DFT results

1. gaseous bis(bis(trimethylsilyl)amido)tin (Sn(hmds)2), N atom (bonded to 2 Si and Sn; one of 2 alike), isolated molecule: RPBE ΔSCF on r²SCAN+rVV10 geometries N 1s binding energy (referenced to the vacuum level, calibrated to one measured line) 401.81 eV, XPS chemical shift of N 1s vs. N bonded to 3 H in NH<sub>3</sub>(g) -3.71 eV
2. uncovered (111) face of rhodium, N atom (in N2; bonded to N, and to Rh of the surface) of reacted N2O (split into N2 (on Rh) and O (on Rh)), coverage 1.01 per nm²: r²SCAN ΔSCF on r²SCAN+rVV10 geometries (remark: other products may be lower) binding energy E<sub>b</sub> of the nitrogen 1s level with respect to the Fermi energy after calibration to one experimental line 400.51 eV
3. AlN(0001), with NH2 on three in four of the top Al atoms and NH3 on the rest, surface N atom (bonded to 2 H and Al; accepting 3 H bonds from N, donating an H bond to N; level with the adsorbate-free surface's top heavy atom) beside reacted HF (split into F (on Al) and H (on N)), coverage 1.00 per nm²: r²SCAN ΔSCF on r²SCAN+rVV10 geometries (remark: its lab check passed, but had no case like this; the slab has an unscreened polarization field; the slab's own field lowers the top's lines by roughly 0.55 eV against the substrate's; other products may be lower) N 1s XPS peak position on a binding-energy scale zeroed at the adsorbate-free surface's vacuum level and calibrated with one measured line 401.20 eV, N 1s BE shift from the substrate signal 0.50 eV, N 1s XPS shift due to initial-state effects, measured from the substrate's own peak -0.42 eV
4. HfO<sub>2</sub>(-111) (monoclinic, fluorinated, F coverage 18.3 nm⁻²), N atom (bonded to 2 C and Hf, and to Hf of the surface; N-C 1.47 to 1.48 Å, N-Hf 2.30 Å, N-surface Hf 2.45 Å) of intact adsorbed Hf(NMe2)4, coverage 0.76 per nm²: HSE06 ΔSCF on r²SCAN+rVV10 geometries (remark: its lab check passed, but had no case like this; the surface is metastable, as it has a lower form; a bond of the surface opens) N 1s XPS peak position on a binding-energy scale zeroed at the adsorbate-free surface's vacuum level and calibrated with one measured line 405.03 eV
5. (001)-oriented anatase TiO<sub>2</sub> after surface hydroxylation (4.7 × 10¹⁴ terminal OH groups/cm²), N atom (in C6H19N2Si, which has no bond to the surface; bonded to H, 2 C and Si; donating an H bond to O) of reacted SiMe2(NMe2)2 (turned into C6H19N2Si (with H from the slab, with no bond to the surface)), coverage 0.78 per nm²: PBEsol ΔSCF on r²SCAN+rVV10 geometries (remark: its lab check passed, but had no case like this; the real surface's full reconstruction is left out; other products may be lower) N 1s XPS peak position on a binding-energy scale zeroed at the adsorbate-free surface's vacuum level and calibrated with one measured line 406.34 eV
6. SiO<sub>2</sub> film on the Si(001) substrate, added N atom (bonded to 2 H at 1.01 Å and 1 Si at 1.72 Å; 0.6 Å into the amorphous SiO2 from the interface) at a Si dangling bond (backed by three Si, a model of the Pb1 centre) with added NH2 (charge 0; 0.6 Å into the amorphous SiO2 from the interface) in a stack: r²SCAN ΔSCF on HSE06 geometries (remark: atoms' shifts narrowly missed their lab check; one small model of the interface) N 1s peak position in binding energy (zero at the Si VBM, one-point experimental calibration) 397.69 eV
7. uncovered (110) face of molybdenum, N atom (bonded to 2 C and Si, and to Mo of the surface) of intact adsorbed SiH3(NiPr2), coverage 0.89 per nm²: r²SCAN ΔSCF on r²SCAN+rVV10 geometries (remark: its lab check passed, but had no case like this; at best metastable, as a reacted form is lower) binding energy E<sub>b</sub> of the nitrogen 1s level with respect to the Fermi energy after calibration to one experimental line 398.64 eV
8. amorphous Si3N4 with 4.3 F and 4.3 NH per nm², surface N atom (bonded to H and 2 Si; 1.8 Å below the surface's top heavy atom; one of 5 alike): PBEsol ΔSCF on r²SCAN+rVV10 geometries (remark: its lab check passed, but had no case like this; one small patch, and a learned potential made the glass; the surface is metastable, as it has a lower form) N 1s binding energy (referenced to the vacuum level, calibrated to one measured line) 403.42 eV, N 1s BE shift from the substrate signal 0.49 eV
9. dehydrated a-SiO<sub>2</sub> (strained, exposed Si sites, 1.4 free OH nm⁻²), N atom (bonded to 3 H, and to Si of the surface) of intact adsorbed NH3, coverage 0.69 per nm²: PBEsol ΔSCF on r²SCAN+rVV10 geometries (remark: its lab check passed, but had no case like this; one small patch, and a learned potential made the glass; the surface is metastable, as it has a lower form) N 1s XPS peak position on a binding-energy scale zeroed at the adsorbate-free surface's vacuum level and calibrated with one measured line 408.30 eV
10. (0001) surface of ruthenium with every fcc hollow occupied by one hydrogen atom, N atom (in C11H24N3Zr, which has no bond to the surface; bonded to H, 2 C and Zr) of reacted ZrCp(NMe2)3 (turned into C11H24N3Zr (with H from the slab, with no bond to the surface)), coverage 0.99 per nm²: PBEsol ΔSCF on r²SCAN+rVV10 geometries (remark: its lab check passed, but had no case like this; other products may be lower; the hole is probably overscreened in this small cell; a charge-transfer final state, so the main line may lie higher) binding energy E<sub>b</sub> of the nitrogen 1s level with respect to the Fermi energy after calibration to one experimental line 400.61 eV
11. clean TiN(100) surface, surface N atom (bonded to 5 Ti, and to Ti of the adsorbate; 0.1 Å above the adsorbate-free surface's top heavy atom) beside intact adsorbed TiCl4, coverage 0.86 per nm²: RPBE ΔSCF on r²SCAN+rVV10 geometries (remark: its lab check passed, but had no case like this) binding energy E<sub>b</sub> of the nitrogen 1s level with respect to the Fermi energy after calibration to one experimental line 397.61 eV, N 1s BE shift from the substrate signal 0.39 eV
12. gaseous aniline, N atom (bonded to 2 H and C), isolated molecule: r²SCAN ΔSCF on r²SCAN+rVV10 geometries N 1s binding energy (referenced to the vacuum level, calibrated to one measured line) 405.28 eV, XPS chemical shift of N 1s vs. N bonded to 3 H in NH<sub>3</sub>(g) -0.24 eV, initial-state part of BE(N 1s) − BE(1s of N bonded to 3 H in NH<sub>3</sub> gas) 0.87 eV, screening contribution to the N 1s binding energy shift with respect to N bound to 3 H atoms in gaseous NH<sub>3</sub> -1.11 eV
13. pristine C54 TiSi<sub>2</sub>(001), N atom (bonded to 2 H and N, and to Ti of the surface) of intact adsorbed N2H4, coverage 0.64 per nm²: RPBE ΔSCF on r²SCAN+rVV10 geometries (remark: its lab check passed, but had no case like this; the thin slab distorts; the surface is metastable, as it has a lower form) binding energy E<sub>b</sub> of the nitrogen 1s level with respect to the Fermi energy after calibration to one experimental line 401.05 eV
14. clean NiAl(110) surface, N atom (bonded to 2 C and Sn, and to Al of the surface; N-C 1.47 Å, N-Sn 2.24 Å, N-surface Al 2.08 Å) of intact adsorbed Sn(NMe2)4, coverage 1.08 per nm²: r²SCAN ΔSCF on r²SCAN+rVV10 geometries (remark: its lab check passed, but had no case like this; partly dissociated, with a bond stretched by over 18%) binding energy E<sub>b</sub> of the nitrogen 1s level with respect to the Fermi energy after calibration to one experimental line 398.65 eV
15. ZrO<sub>2</sub>(-111) (monoclinic, hydroxylated, bridging OH at 4.5 nm⁻²), N atom (in C4H12NSi; bonded to 2 C and Si, and to Zr of the surface) of the adsorbed product of the step O-H* + SiH2(NEt2)2 → O-SiH2(NEt2)* + HNEt2, coverage 0.75 per nm²: PBEsol ΔSCF on r²SCAN+rVV10 geometries (remark: its lab check passed, but had no case like this; the product may have lower forms) N 1s XPS peak position on a binding-energy scale zeroed at the adsorbate-free surface's vacuum level and calibrated with one measured line 403.67 eV
16. amorphous InGaZnO4 with 6.9 OH per nm², N atom (bonded to 2 C, and to Zn of the surface) of intact adsorbed pyridine, coverage 0.86 per nm²: r²SCAN ΔSCF on r²SCAN+rVV10 geometries (remark: its lab check passed, but had no case like this; one small patch, and a learned potential made the glass; the surface is metastable, as it has a lower form; a bond of the surface opens) N 1s XPS peak position on a binding-energy scale zeroed at the adsorbate-free surface's vacuum level and calibrated with one measured line 404.66 eV
17. clean GaN(10-10) surface, surface N atom (bonded to 3 Ga, and to Si of the adsorbate; 0.1 Å above the adsorbate-free surface's top heavy atom) beside reacted SiH2Cl2 (split into ClH2Si (on Ga and N) and Cl (on Ga)), coverage 1.01 per nm²: r²SCAN ΔSCF on r²SCAN+rVV10 geometries (remark: its lab check passed, but had no case like this; other products may be lower) N 1s XPS peak position on a binding-energy scale zeroed at the adsorbate-free surface's vacuum level and calibrated with one measured line 402.60 eV, N 1s BE shift from the substrate signal 0.81 eV, N 1s XPS shift due to initial-state effects, measured from the substrate's own peak 0.44 eV, final-state (screening) contribution to the N 1s binding energy shift from the substrate line 0.37 eV
18. gaseous di-sec-butylamine (HNsBu2), N atom (bonded to H and 2 C), isolated molecule: RPBE ΔSCF on r²SCAN+rVV10 geometries N 1s binding energy (referenced to the vacuum level, calibrated to one measured line) 403.92 eV, XPS chemical shift of N 1s vs. N bonded to 3 H in NH<sub>3</sub>(g) -1.60 eV
19. Ir(111) with a quarter monolayer of O adsorbed at fcc hollows in a (2×2) pattern, N atom (bonded to 2 C and Zr; one of 2 alike) of intact adsorbed Zr(NMe2)4, coverage 0.98 per nm²: PBEsol ΔSCF on r²SCAN+rVV10 geometries (remark: its lab check passed, but had no case like this) binding energy E<sub>b</sub> of the nitrogen 1s level with respect to the Fermi energy after calibration to one experimental line 397.55 eV
20. amorphous Si2N2O with 1.7 NH2, 3.4 OH and 3.4 NH per nm², surface N atom (bonded to 2 H, and to C of the adsorbate; accepting an H bond from O; 0.3 Å below the adsorbate-free surface's top heavy atom) beside reacted MeCHO (turned into C2H6NO (with NH2 from the slab, on Si)), coverage 0.85 per nm²: PBEsol ΔSCF on r²SCAN+rVV10 geometries (remark: its lab check passed, but had no case like this; one small patch, and a learned potential made the glass; the surface is metastable, as it has a lower form; other products may be lower) N 1s XPS peak position on a binding-energy scale zeroed at the adsorbate-free surface's vacuum level and calibrated with one measured line 404.13 eV, N 1s BE shift from the substrate signal 1.84 eV
21. a-Al<sub>2</sub>O<sub>3</sub> (7.2 F/nm²), N atom (bonded to 3 H, and to Al of the surface) of intact adsorbed NH3, coverage 0.90 per nm²: HSE06 ΔSCF on r²SCAN+rVV10 geometries (remark: its lab check passed, but had no case like this; one small patch, and a learned potential made the glass; the surface is metastable, as it has a lower form; a bond of the surface opens) N 1s XPS peak position on a binding-energy scale zeroed at the adsorbate-free surface's vacuum level and calibrated with one measured line 407.93 eV
22. bare Si(100), with buckled dimers (p(2×2)), N atom (bonded to H and 2 C, and to Si of the surface) of intact adsorbed HNEtMe, coverage 0.85 per nm²: HSE06 ΔSCF on r²SCAN+rVV10 geometries N 1s XPS peak position on a binding-energy scale zeroed at the adsorbate-free surface's vacuum level and calibrated with one measured line 406.23 eV
23. gaseous tris(N,N'-diisopropylformamidinato)indium (In(iPr-fmd)3), N atom (bonded to 2 C and In; one of 6 alike), isolated molecule: PBEsol ΔSCF on r²SCAN+rVV10 geometries (remark: its lab check passed, but lacked some of these elements) N 1s binding energy (referenced to the vacuum level, calibrated to one measured line) 402.86 eV, XPS chemical shift of N 1s vs. N bonded to 3 H in NH<sub>3</sub>(g) -2.66 eV
24. amorphous Al2O3 between TiN(001) electrodes with 5.2 more O per nm², N atom (bonded to 6 Ti at 1.97 to 2.55 Å; 2.2 Å from the defect's centre; 1.9 Å into the electrode from the electrode's outer plane) at interstitial O (3.2 Å into the electrode from the electrode's outer plane) in a stack: LAK ΔSCF on r²SCAN geometries (remark: atoms' shifts narrowly missed their lab check; one small model of the interface; the stack has a lower, rebuilt form) binding energy of the nitrogen 1s core level from the Fermi energy, calibrated using one experimental line 396.25 eV, N 1s BE shift vs. the mean BE inside the defect-free electrode -0.99 eV